At the r²SCAN level, La₃Ge₂Cl (space group C2/m) shows an average volume per atom of 30 Å³ per atom.

At the GGA-PBEsol level, the lanthanum tin oxide La₁₀Sn₄O₃ (space group I4/mmm) shows an average volume per atom of 26 Å³ per atom.